{"formula": "a-HfO2 with an OH site density of 6.7 sites/nm²", "case": "reaction O-H* + HfCp(NMe2)3 → O-Hf(C5H5)(NMe2)2* + HNMe2 (HfCp(NMe2)3 = (cyclopentadienyl)tris(dimethylamido)hafnium) at a full inhibitor layer of octylphosphonic acid (bound by OctPO3H2 + OH* → PC8H17O3* + H* + H2O; 5.0 per nm²), surface cell area 1.19 nm²", "xc": "HSE06-D3(BJ)//r2SCAN+rVV10", "remark": "not checked against measurements; a structure isn't fully relaxed; from a constrained structure, not a true saddle; one patch of a glass that a learned potential made; the reference layer relaxed to a lower form", "transition-state energy (relative to the separated reactants) [eV]": 17.51, "activation barrier (from the adsorbed state) [eV]": 18.12, "shift of the transition-state energy by the inhibitor (inhibited less uninhibited surface, each at its best site) [eV]": 19.26}
{"formula": "bare tungsten(110)", "case": "reaction MoO2(acac)2 → C10H13MoO6* + H* (by C-H scission; MoO2(acac)2 = bis(acetylacetonato)dioxomolybdenum) at a full inhibitor layer of (dimethylamino)trimethylsilane (bound by SiMe3(NMe2) → SiC5H14N* + ½ H2; 2.0 per nm²), surface cell area 1.48 nm²", "xc": "rev-vdW-DF2//r2SCAN+rVV10", "remark": "not checked against measurements", "transition-state energy (relative to the separated reactants) [eV]": 0.38, "activation barrier (from the adsorbed state) [eV]": 2.46, "shift of the transition-state energy by the inhibitor (inhibited less uninhibited surface, each at its best site) [eV]": 5.80, "reaction energy (from the separated reactants to the adsorbed products) [eV]": -0.31}